Simulation summary

According to r2SCAN, with HSE06's ε∞, orthorhombic yttrium manganate (Pnma) has a highest Γ-point phonon frequency including LO–TO splitting of 732 cm-1.
At the r2SCAN+U, with HSE06's ε∞ level, CaLaCrMoO6 (Pc) shows a highest Γ-point phonon frequency including LO–TO splitting of 755 cm-1.